Compound & Symmetry & System & Method & Work function [eV] \\
\hline
α-PdTi & - & (001) surface plane, Ti-terminated, with Pd beneath & r²SCAN & 3.90 \\
ZrHg3 & Pm-3m & (111) surface, ending in ZrHg3 over ZrHg3 & r²SCAN & 4.12 \\
ScNiCuSi2 & I-4m2 & (001) surface, ending in Sc over Si & r²SCAN & 3.07 \\
Sn$_{2}$Y & Cmcm & (001) surface plane, Sn2Y-terminated, with Sn2Y beneath & r²SCAN & 3.92 \\